r²SCAN predicts that interstitial F at the Σ5 (210)[001] symmetric tilt grain boundary in fluorite NiSi2 (most stable interstitial site, one solute atom per 1.30 nm²) (remark: not checked against measurements) has a segregation energy referenced to an interstitial site in bulk NiSi₂ (negative values favor segregation) of -2.13 eV.